Ni diffusion along the Σ3 (111)[1-10] symmetric tilt grain boundary in bcc W
functional: GGA-PBEsol
remark: the same calculation in r2SCAN missed its lab check
relative energy of substitutional Ni, referenced to the most stable Ni state there: 0.18 eV
relative energy of the Ni interstitial or interstitialcy, referenced to the most stable Ni state there: 0.00 eV